Calculated properties

At the r2SCAN meta-GGA level, Ti48SnSi15 (P-6m2) shows a magnetic moment of 0.0 μB/atom.
According to r2SCANh, SrAg7FeV7F48 (Cm) has a computed VBM–CBM gap of 0.4 eV.
At the r2SCAN meta-GGA level, Re4RuC3 (P-6m2) shows a bulk modulus B of 402 GPa.
According to r2SCAN+rVV10, Hg2Mo3I7Br (P-1) has a ΔE_f of -0.4 eV per atom.